{"formula": "amorphous HfO2 surface bearing 6.7 OH groups per nm²", "case": "reaction O-[C3H9Si]* + ZnEt2 → O-ZnEt* + [C3H9Si]Et (ZnEt2 = diethylzinc) at a full inhibitor layer of (dimethylamino)trimethylsilane (bound by SiMe3(NMe2) + H* → SiC3H9* + C2H7N; 2.5 per nm²), lateral cell area 1.19 nm², under 10 Pa of gas", "xc": "transition-state theory on rev-vdW-DF2//r2SCAN+rVV10", "remark": "not checked against measurements; one patch of a glass that a learned potential made; with estimated vibrations", "log10 of the rate constant of the reaction from the adsorbed state in s⁻¹ (250 °C)": -10.7}